First-principles data

compound & symmetry & system & theory & remark & total spin moment for q = +2 [μ_B] \\
\hline
C & Fd-3m & Al on C's site next to interstitial C & HSE06 hybrid DFT & Al_C–C_i(+2) has rearranged away from the named sites & 1 \\